First-principles data

Crystal, Space group, Theory, ΔEf [eV atom⁻¹]
Mo2FeB2, P4/mbm, r²SCAN, -0.5
Bi₃(O₂)(PO₄)₃, C2, r²SCAN, -1.9
Na2NpMoO6, P21/c, r²SCAN, -2.5
CoCr₂Ti₃(PO₄)₆, P1, r2SCAN+U, -2.6
NaPbVCl₆ (sodium lead vanadium chloride), P312, r2SCAN+U+rVV10, -1.6
C₁₉H₁₇ClO, P2₁, r2SCAN+rVV10, 0.0
Cs2CrCl6, P63mc, r2SCAN+U+rVV10, -1.7
intermetallic CaLaIr₄Ga₄, P4/mmm, r²SCAN, -0.7